{"compound": "cubic Ti2Ni", "space_group": "Fm-3m", "system": "neutral Ni-on-Ti antisite defect (Ni_Ti), 24-atom cell, Ti-rich growth conditions", "method": "DFT (PBE)", "E_f [eV]": -0.7}
{"compound": "monoclinic AlGa3In4N8", "space_group": "Cm", "system": "neutral Cu interstitial (Cu_i), pure-element reservoirs, 32-atom supercell", "method": "DFT-LDA", "remark": "doubtful: it includes the strain energy of another functional's geometry", "E_f [eV]": 3.3}
{"compound": "Ga2TeSe", "system": "neutral Se-on-Ga antisite (next to 1 Ga and 3 Se) in a sheet, 36-atom cell, from the pure elements", "method": "DFT-LDA", "remark": "doubtful: it includes the strain energy of another functional's geometry", "E_f [eV]": 2.0}
{"compound": "beta-Si3N4", "space_group": "P63/m", "system": "neutral N vacancy (site 1 of 2), 28-atom cell, Si-rich", "method": "DFT (PBEsol)", "E_f [eV]": 3.6}
{"compound": "Ga2SbAs", "space_group": "P-4m2", "system": "neutral Sb-on-As antisite, 32-atom cell, from the pure elements", "method": "DFT-LDA", "E_f [eV]": 0.3}
{"compound": "hexagonal MoNbSe4", "space_group": "P-6m2", "system": "neutral Mo-on-Nb antisite defect (Mo_Nb), pure-element reservoirs, 24-atom supercell", "method": "r2SCAN+rVV10", "remark": "doubtful: it includes the strain energy of another functional's geometry", "E_f [eV]": 0.6}
{"compound": "tetragonal ThOS", "space_group": "P4/nmm", "system": "neutral Cu interstitial (Cu_i), pure-element reservoirs, 24-atom supercell", "method": "SevenNet-0 (machine-learned potential)", "E_f [eV]": 1.0}
{"compound": "hexagonal La2O2S", "system": "neutral La-site vacancy (V_La), pure-element reservoirs, 30-atom supercell", "method": "DFT-LDA", "remark": "doubtful: it includes the strain energy of another functional's geometry", "E_f [eV]": 12.7}
{"compound": "orthorhombic ordered W0.5Mo0.5", "space_group": "Cmme", "system": "neutral N interstitial (N_i), -1.6% biaxial strain in the (001) plane (cubic {110}), 36-atom supercell, W-rich conditions", "method": "MACE-MPA-0 (machine-learned potential)", "E_f [eV]": 1.5}
{"compound": "monoclinic LaB2C2", "space_group": "C2/m", "system": "neutral B-on-C antisite defect (B_C), pure-element reservoirs, 30-atom supercell", "method": "PET-MAD-S 1.6 (machine-learned potential)", "E_f [eV]": 0.5}
{"compound": "zinc-blende AlN", "system": "neutral N-site vacancy (V_N), 54-atom cell, Al-rich growth conditions", "method": "DFT (PBEsol)", "E_f [eV]": 2.8}
{"compound": "calcite-type ZnCO3", "system": "neutral native C interstitial (C_i), pure-element reservoirs, 40-atom supercell", "method": "PBE+D3", "remark": "doubtful: it includes the strain energy of another functional's geometry", "E_f [eV]": 5.0}
{"compound": "GeBi2Sb2Te7", "space_group": "P3m1", "system": "neutral Te-on-Bi antisite (site 2 of 2), 36-atom cell, from the pure elements", "method": "optB86b-vdW", "remark": "doubtful: it includes the strain energy of another functional's geometry", "E_f [eV]": 1.3}
{"compound": "cubic CaF2", "space_group": "Fm-3m", "system": "neutral native Ca interstitial (Ca_i), 24-atom cell, F-rich growth conditions", "method": "DFT (PBEsol)", "remark": "doubtful: it includes the strain energy of another functional's geometry", "E_f [eV]": 17.0}
{"compound": "RbZn4As3", "space_group": "P4/mmm", "system": "neutral As-on-Zn antisite, 32-atom cell, from the pure elements", "method": "r2SCAN meta-GGA", "E_f [eV]": 2.2}
{"compound": "LiMg2Ga", "space_group": "Fm-3m", "system": "neutral N interstitial, 32-atom cell, from the pure elements", "method": "DFT (PBE)", "remark": "doubtful: it includes the strain energy of another functional's geometry", "E_f [eV]": -0.3}
{"compound": "trigonal PtNbSSe3", "space_group": "P3m1", "system": "neutral native S interstitial (S_i), pure-element reservoirs, 24-atom supercell", "method": "rev-vdW-DF2", "remark": "doubtful: it includes the strain energy of another functional's geometry", "E_f [eV]": 1.6}
{"compound": "trigonal ordered Ga0.5Al0.5P", "space_group": "P3m1", "system": "neutral P-site vacancy (V_P) (site 6 of 6), pure-element reservoirs, 36-atom supercell", "method": "PW91", "remark": "doubtful: it includes the strain energy of another functional's geometry", "E_f [eV]": 3.0}
{"compound": "cubic AlNaK2F6", "space_group": "Fm-3m", "system": "neutral Al-site vacancy (V_Al), pure-element reservoirs, 40-atom supercell", "method": "SevenNet-0+D3(BJ) (machine-learned potential)", "E_f [eV]": 16.8}
{"compound": "monoclinic Ta2ZrCaO8", "space_group": "C2", "system": "neutral O-site vacancy (V_O) (site 2 of 4), pure-element reservoirs, 24-atom supercell", "method": "DFT (PBE)", "remark": "doubtful: it includes the strain energy of another functional's geometry", "E_f [eV]": 5.6}
{"compound": "rhombohedral ordered Ge0.25Si0.75", "space_group": "R3m", "system": "neutral Si-on-Ge antisite defect (Si_Ge) (site 1 of 2), 32-atom cell, Si-rich growth conditions", "method": "DFT (PBEsol)", "E_f [eV]": 0.0}
{"compound": "GeSi5N8", "space_group": "I-4", "system": "neutral Si vacancy (site 2 of 2), 28-atom cell, from the pure elements", "method": "DFT-LDA", "remark": "doubtful: it includes the strain energy of another functional's geometry", "E_f [eV]": 11.1}
{"compound": "rhombohedral ordered Sn0.125Si0.375Ge0.5", "space_group": "R3m", "system": "neutral Ge-site vacancy (V_Ge) (site 1 of 4), pure-element reservoirs, 32-atom supercell", "method": "revPBE", "remark": "doubtful: it includes the strain energy of another functional's geometry", "E_f [eV]": 1.8}
{"compound": "rhombohedral ordered Cd0.5Zn0.5O", "space_group": "R3m", "system": "neutral O-site vacancy (V_O) (next to 1 Cd and 3 Zn), pure-element reservoirs, 28-atom supercell", "method": "r2SCAN meta-GGA", "E_f [eV]": 3.5}
{"compound": "rhombohedral NbTa2TiC4", "space_group": "R3m", "system": "neutral Nb-site vacancy (V_Nb), pure-element reservoirs, 32-atom supercell", "method": "DFT (PBE)", "E_f [eV]": 5.2}
{"compound": "K2Mg3Ga3", "space_group": "R3m", "system": "neutral Mg-on-Ga antisite (next to 4 Ga and 4 K), 32-atom cell, from the pure elements", "method": "AM05", "remark": "doubtful: it includes the strain energy of another functional's geometry", "E_f [eV]": 0.0}
{"compound": "monoclinic ordered W0.875Mo0.125", "space_group": "C2/m", "system": "neutral Mo-site vacancy (V_Mo), 32-atom cell, Mo-rich growth conditions", "method": "PET-OMAD-S (machine-learned potential)", "E_f [eV]": 3.4}
{"compound": "hexagonal SnTaS2", "space_group": "P63/mmc", "system": "neutral Sn-site vacancy (V_Sn), pure-element reservoirs, 32-atom supercell", "method": "DFT (PBEsol)", "E_f [eV]": 1.0}
{"compound": "rhombohedral Be2KBO3F2", "space_group": "R32", "system": "neutral K-site vacancy (V_K), pure-element reservoirs, 36-atom supercell", "method": "SevenNet-0 (machine-learned potential)", "E_f [eV]": 4.6}
{"compound": "alpha-Ga2O3", "space_group": "R-3c", "system": "neutral Li interstitial, 40-atom cell, O-rich", "method": "MACE-MPA-0 (machine-learned potential)", "E_f [eV]": -0.9}
{"compound": "B2 FeCo", "system": "neutral Fe-site vacancy (V_Fe), 32-atom cell, Co-rich growth conditions", "method": "DFT (PBEsol)", "E_f [eV]": 1.7}
{"compound": "orthorhombic ordered In0.25Al0.75Sb", "space_group": "Amm2", "system": "neutral Sb-on-Al antisite defect (Sb_Al) (site 2 of 2), pure-element reservoirs, 32-atom supercell", "method": "WC", "remark": "doubtful: it includes the strain energy of another functional's geometry", "E_f [eV]": 1.7}